Simulation summary

At the vdW-DF-C09 level, B2NAs (C2/m) (-3% biaxial strain in the (001) plane) shows a density of states N(E) averaged over approximately E_F ± 0.2 eV of 0.111 states/eV per atom.
At the LDA level, an isolated sheet of SnSTe shows a density of states N(E) averaged over approximately E_F ± 0.2 eV of 0.402 states/eV per atom.
At the PBE+D3(BJ) level, WHfSe₂Te₂ (P6̄m2) (uniaxial [112̄0] strain of +2%) shows a density of states N(E) averaged over approximately E_F ± 0.2 eV of 0.573 states/eV per atom, a strain energy E_s of 0.418 meV/atom and a uniaxial normal stress (compression negative) of 0.352 GPa.
At the PBE level, Pt2Al3 (P-3m1) (at 8 GPa) shows a density of states N(E) averaged over approximately E_F ± 0.2 eV of 0.170 states/eV per atom, a Drude plasma energy ħω_p averaged over directions of 5.515 eV, an ab-plane unscreened plasma frequency of 6.023 eV, a Drude plasma energy ħω_p along the c axis of 4.322 eV, a ⟨ρλ⟩ (orientational average) of 16.71 10⁻¹⁶ Ω m² and a ρλ perpendicular to the c-axis of 14.01 10⁻¹⁶ Ω m².
According to rSCAN, ordered Nb₁.₅Ta₁.₅Al (Pmm2) has a density of states N(E) averaged over approximately E_F ± 0.2 eV of 1.294 states/eV per atom.
At the PBE level, Pb₂ZrNbO₆ (P4/mmm) shows a density of states N(E) averaged over approximately E_F ± 0.2 eV of 0.378 states/eV per atom.
At the LDA (VWN) level, Ta₄WC₅ (I4/m) shows a density of states N(E) averaged over approximately E_F ± 0.2 eV of 0.350 states/eV per atom.
According to PW91, RuTiSi4 (R-3m) has a density of states N(E) averaged over approximately E_F ± 0.2 eV of 0.377 states/eV per atom.
At the PBE level, AlRe₃ (R3̄m) shows a density of states N(E) averaged over approximately E_F ± 0.2 eV of 0.724 states/eV per atom and an average band velocity magnitude at E_F of 4.742 10⁵ m/s.
According to PBEsol, Ni₂InSb (Fm3̄m) (P = 8 GPa) has a density of states N(E) averaged over approximately E_F ± 0.2 eV of 0.473 states/eV per atom and an average band velocity magnitude at E_F of 4.719 10⁵ m/s.
According to LDA, Cr₂Tl (I4/mmm) (+1.5% biaxial strain parallel to (001)) has a density of states N(E) averaged over approximately E_F ± 0.2 eV of 0.967 states/eV per atom and an average band velocity magnitude at E_F of 2.865 10⁵ m/s.
According to PBE, Si₄Ge₃C (P4̄3m) (+3% uniaxial deformation along [111], cell otherwise fixed) has a density of states N(E) averaged over approximately E_F ± 0.2 eV of 0.066 states/eV per atom, a strain energy E_s of 9.559 meV/atom and a uniaxial normal stress (compression negative) of 5.449 GPa.
According to r2SCAN, LuIn₃ (Pm3̄m) has a density of states N(E) averaged over approximately E_F ± 0.2 eV of 0.407 states/eV per atom, a Hill-averaged shear modulus G_H of 27.23 GPa, a polycrystalline Young's modulus (Hill) of 71.26 GPa, a C11 of 98.05 GPa, a C12 of 43.96 GPa and a C44 of 27.36 GPa.
According to PBEsol, a sheet of AlCrP2S6 has a density of states N(E) averaged over approximately E_F ± 0.2 eV of 0.335 states/eV per atom, a spin polarization ratio near the Fermi energy of -38.52 % and a highest spin magnetic moment among all atomic sites of 1.576 μ_B.
According to PBEsol, VNb₂CN₂ (P3m1) (cell parameters taken from VW₂CN₂) has a density of states N(E) averaged over approximately E_F ± 0.2 eV of 0.454 states/eV per atom, a Drude plasma energy ħω_p averaged over directions of 3.625 eV, an ab-plane unscreened plasma frequency of 4.163 eV, a Drude plasma energy ħω_p along the c axis of 2.182 eV, a ⟨ρλ⟩ (orientational average) of 13.21 10⁻¹⁶ Ω m² and a ρλ perpendicular to the c-axis of 10.39 10⁻¹⁶ Ω m².
According to PBEsol+SOC, Sn₃C₃Si₂ (P3m1) has a density of states N(E) averaged over approximately E_F ± 0.2 eV of 0.216 states/eV per atom.
At the LAK level, Ba₂TiNbO₆ (P4/mmm) shows a density of states N(E) averaged over approximately E_F ± 0.2 eV of 0.233 states/eV per atom.
According to PBEsol, LiCd₂Al₂ (P4/nmm) (remark: doubtful) has a density of states N(E) averaged over approximately E_F ± 0.2 eV of 0.298 states/eV per atom.
At the LDA level, MnCoNi6 (P4/mmm) (+1.6% biaxial strain in the (001) plane) shows a density of states N(E) averaged over approximately E_F ± 0.2 eV of 1.296 states/eV per atom, a spin polarization ratio near the Fermi energy of -56.28 % and a highest spin magnetic moment among all atomic sites of 3.209 μ_B.
At the PBE level, CrH₂ (Fm3̄m) (remark: not the ground state) shows a density of states N(E) averaged over approximately E_F ± 0.2 eV of 0.564 states/eV per atom, an average band velocity magnitude at E_F of 3.297 10⁵ m/s, a spin polarization ratio near the Fermi energy of 21.50 %, a Hill-averaged shear modulus G_H of 101.2 GPa, a polycrystalline Young's modulus (Hill) of 253.5 GPa and a C11 of 306.1 GPa.
According to LDA, ordered Si₀.₅Ge₀.₅ (I4̄m2) has a density of states N(E) averaged over approximately E_F ± 0.2 eV of 0.367 states/eV per atom and an average band velocity magnitude at E_F of 13.33 10⁵ m/s.
At the r2SCAN level, Mg₂ScTa (Pmm2) (+1.6% biaxial strain parallel to (001)) shows a density of states N(E) averaged over approximately E_F ± 0.2 eV of 0.872 states/eV per atom.
According to LDA, HfNiSi₂ (Pmn2₁) (+0.75% biaxial strain parallel to (001)) has a density of states N(E) averaged over approximately E_F ± 0.2 eV of 0.294 states/eV per atom.
At the PBEsol level, SbB3N4 (Pmm2) shows a density of states N(E) averaged over approximately E_F ± 0.2 eV of 0.217 states/eV per atom.
According to PBE, TcN (F-43m) has a density of states N(E) averaged over approximately E_F ± 0.2 eV of 0.619 states/eV per atom, an average band velocity magnitude at E_F of 2.396 10⁵ m/s and a total energy with respect to the NiAs structure type of -22.25 meV/atom.
According to PBEsol, A15 V₃Si (-1% biaxial strain parallel to (001)) has a density of states N(E) averaged over approximately E_F ± 0.2 eV of 1.426 states/eV per atom.
At the r2SCAN level, Pb2BiTaO6 (P4/mmm) shows a density of states N(E) averaged over approximately E_F ± 0.2 eV of 0.150 states/eV per atom.
At the WC level, L12 ZrAl₃ shows a density of states N(E) averaged over approximately E_F ± 0.2 eV of 0.441 states/eV per atom and an average band velocity magnitude at E_F of 7.490 10⁵ m/s.
According to PBEsol+SOC, L12 ScAl₃ (cell parameters taken from ScGa₃) has a density of states N(E) averaged over approximately E_F ± 0.2 eV of 0.308 states/eV per atom.
At the LDA level, bcc Ti shows a density of states N(E) averaged over approximately E_F ± 0.2 eV of 2.124 states/eV per atom and an average band velocity magnitude at E_F of 3.149 10⁵ m/s.
At the LDA level, ordered Ge₀.₇₅Sn₀.₂₅ (P2₁/m) (+1.6% biaxial strain parallel to (001)) shows a density of states N(E) averaged over approximately E_F ± 0.2 eV of 0.100 states/eV per atom, a strain energy E_s of 4.999 meV/atom and a mean in-plane stress σ_∥ (positive = tensile) of 2.000 GPa.
At the r2SCAN level, IrPt₂PdSi₄ (Pm) ((001)-plane biaxial strain: +2%, cell clamped out of plane) shows a density of states N(E) averaged over approximately E_F ± 0.2 eV of 0.237 states/eV per atom and a mean in-plane stress σ_∥ (positive = tensile) of 7.879 GPa.